DFT results

compound; functional; remark; adsorption energy from the free atom (negative if bound) [eV]
individual Bi atom on the (100) surface of W; DFT (PBEsol); the same calculation in r2SCAN+rVV10 missed its lab check on metal adatoms; -5.149
a single Co adatom on Cu(111) with Pt in a quarter of its top layer; r2SCAN+rVV10; "this method missed its lab check on metal adatoms; the added element's arrangement is assumed"; -3.176